{"compound": "MgS", "space_group": "F-43m", "system": "(110) surface, atoms: as cut, against: water", "method": "band alignment (HSE06, as a correction to r2SCAN+rVV10)", "HER driving force of conduction-band electrons at pH 7 from HSE06 [eV]": 2.66, "VBM offset below the O₂/H₂O redox level at pH 7 (HSE06) [eV]": 0.84, "limiting driving force for water splitting at pH 7 (HSE06) [eV]": 0.84}
{"compound": "ScYSrTe4", "space_group": "#62", "system": "(100) surface, against: water", "method": "band alignment (HSE06, as a correction to r2SCAN+rVV10)", "HER driving force of conduction-band electrons at pH 7 from HSE06 [eV]": 0.61, "VBM offset below the O₂/H₂O redox level at pH 7 (HSE06) [eV]": -0.79, "min(HER margin, OER margin) at pH = 7 (HSE06, most stable surface) [eV]": -0.79}
{"compound": "In2Li2SiSe6", "space_group": "#9", "system": "(010) surface, atoms: as cut, against: water", "method": "band alignment (HSE06, as a correction to r2SCAN+rVV10)", "HER driving force of conduction-band electrons at pH 7 from HSE06 [eV]": 0.17, "VBM offset below the O₂/H₂O redox level at pH 7 (HSE06) [eV]": 1.04, "limiting driving force for water splitting at pH 7 (HSE06) [eV]": 0.17}
{"compound": "lithium niobite (LiNbO2)", "system": "(11-20) surface, against: water", "method": "band alignment (HSE06, as a correction to r2SCAN+rVV10)", "HER driving force of conduction-band electrons at pH 7 from HSE06 [eV]": 2.89, "VBM offset below the O₂/H₂O redox level at pH 7 (HSE06) [eV]": -1.71, "limiting driving force for water splitting at pH 7 (HSE06) [eV]": -1.71}
{"compound": "Mo2Te3Se", "space_group": "P3m1", "system": "(0001) surface", "method": "band alignment (HSE06, as a correction to r2SCAN+rVV10)", "HER driving force of conduction-band electrons at pH 7 from HSE06 [eV]": 0.26, "VBM offset below the O₂/H₂O redox level at pH 7 (HSE06) [eV]": -0.72, "min(HER margin, OER margin) at pH = 7 (HSE06, most stable surface) [eV]": -0.72}
{"compound": "MoTeSe", "space_group": "#164", "system": "(0001) surface", "method": "band alignment (HSE06, as a correction to r2SCAN+rVV10)", "HER driving force of conduction-band electrons at pH 7 from HSE06 [eV]": -0.40, "VBM offset below the O₂/H₂O redox level at pH 7 (HSE06) [eV]": -0.17, "min(HER margin, OER margin) at pH = 7 (HSE06, most stable surface) [eV]": -0.40}
{"compound": "AlHg2CuSe4", "space_group": "#121", "system": "(102) surface, against: water", "method": "band alignment (HSE06, as a correction to r2SCAN+rVV10)", "HER driving force of conduction-band electrons at pH 7 from HSE06 [eV]": -0.87, "VBM offset below the O₂/H₂O redox level at pH 7 (HSE06) [eV]": 0.52, "limiting driving force for water splitting at pH 7 (HSE06) [eV]": -0.87}
{"compound": "ordered Mg0.5Zn0.5S", "space_group": "#33", "system": "(010) surface, against: water", "method": "band alignment (HSE06, as a correction to r2SCAN+rVV10)", "HER driving force of conduction-band electrons at pH 7 from HSE06 [eV]": 1.10, "VBM offset below the O₂/H₂O redox level at pH 7 (HSE06) [eV]": 1.76, "min(HER margin, OER margin) at pH = 7 (HSE06, most stable surface) [eV]": 1.10}